Zn3SeTe2 (space group P3m1, #156) by GLLB-SC => mean electron mass 0.12 electron masses
Sb2Se3 (space group Pnma), sheet, 4 layers by DFT-LDA (remark: doubtful) => mean electron mass 0.25 electron masses